Q: What does r2SCAN give for Ni3Ge4 [R-3m]?
A: The V/N is 14.3 Å³/atom.

Task: estimate the rev-vdW-DF2 result for Hg3GeO4 [P1, triclinic] (ε_biax = -1.5% in the (100) plane) (remark: doubtful).
Answer: hole effective mass (harmonic mean over directions) 1.159 m_0

Task: estimate the MACE-MPA-0 (machine-learned potential) result for Ni5PdCo6 [Immm, orthorhombic].
Answer: E_form 0.03 eV per atom

Task: estimate the PET-OMat-S+D3(BJ) (machine-learned potential) result for CH4N2Se [Pmc21, orthorhombic].
Answer: V/N 11.5 Å³/atom